Computed values

At the r²SCAN+rVV10 level, SOBr2 [Pca2_1] shows a mean Bader charge (S) of 1.52 e, a mean Bader charge (Br) of -0.14 e and a mean Bader charge (O) of -1.23 e. At the DFT-r2SCAN level, CsLaSiO4 [P2_1/m] shows a mean electron mass of 0.74 m_e. At the DFT-r2SCAN level, Ti3TaZn2 [Pmmm] shows a states at Fermi level with spin-orbit coupling of 0.73 per eV per atom and a cohesive energy with spin-orbit coupling of 4.21 eV/atom. At the DFT-r2SCAN level, RbLu(CO3)2 [C2/c] shows an energy above hull of 0.0 meV/atom, a cohesive energy of 6.02 eV/atom and a density of 4.83 g/cm³. According to DFT-r2SCAN, Ca2CoAgN [P4/mmm] has a plasma frequency of 3.32 eV, a rms Fermi velocity of 4.39 ×10⁵ m/s, a resistivity times mean free path of 20.8 ×10⁻¹⁶ Ω m², a lowest plasma frequency of 3.14 eV, a highest plasma frequency of 3.64 eV and a resistivity times mean free path along best axis of 20.8 ×10⁻¹⁶ Ω m². At the DFT-r2SCAN level, Ca2MgPt3 [R-3m] shows an energy of formation of -0.97 eV/atom. At the DFT-r2SCAN level, Ca2Mg15In2 [R-3m] shows a reflectance (450 nm) of 83 %, a reflectance (550 nm) of 83 %, a reflectance (633 nm) of 82 % and a reflectance (650 nm) of 82 %. According to DFT-r2SCAN, TaV2B [Cmcm] has a permittivity at 633 nm (ε1) of 4.2 and a permittivity at 633 nm (ε2) of 25. According to r²SCAN+U, CoMnP4O12 [C2/c] has a shear modulus of 32.9 GPa, a Young's modulus of 83.9 GPa, a Poisson ratio of 0.27, a density of 3.24 g/cm³, a hydrostatic bulk modulus of 59.7 GPa and a universal anisotropy index of 0.90. At the r²SCAN+U shifted to the HSE06 gap level, Zn2MnSbO6 [P1] shows a refractive index at 589 nm (at 64° from a) of 2.02, a refractive index at 589 nm (at 8° from c) of 2.19 and a refractive index at 589 nm (at 27° from a) of 2.23. According to r²SCAN+rVV10, Ba4AsSe3 [Pm-3m] has a net moment of 0.12 μB/atom. According to DFT-r2SCAN, RuAuZn2 [P4/mmm] has an elastic constant (C11) of 272 GPa, an elastic constant (C12) of 122 GPa, an elastic constant (C13) of 144 GPa, an elastic constant (C33) of 221 GPa, an elastic constant (C44) of 101 GPa and an elastic constant (C66) of 82.0 GPa. According to r²SCAN+rVV10 shifted to the HSE06 gap, platinum(IV) sulfide (PtS2) [P6_3mc] has a calculated onset above band gap of 0.35 eV, an onset of direct absorption at 10 per μm of 2.29 eV, a direct absorption at 589 nm of 5.5 per μm and an efficiency of an ideal solar cell 0.5 μm thick by direct absorption of 19.0 %. At the DFT-r2SCAN level, MgZrCoNi [F-43m] shows an interband ε2 (0.5 eV) of 43, an interband ε2 (0.75 eV) of 26, an interband ε2 (1 eV) of 22, an interband ε2 (1.25 eV) of 21, an interband ε2 (1.5 eV) of 23 and an interband ε2 (2 eV) of 21. At the DFT-HSE06 level, Ca2N2At [C2/c] shows a sizes of the largest moments within atomic spheres (N) of 0.16 μB. At the DFT-r2SCAN level, Ti5CSb3 [P6_3/mcm] shows an interband ε2 (0.5 eV) of 67, an interband ε2 (0.75 eV) of 40, an interband ε2 (1 eV) of 34, an interband ε2 (1.25 eV) of 26, an interband ε2 (1.5 eV) of 22 and an interband ε2 (2 eV) of 20.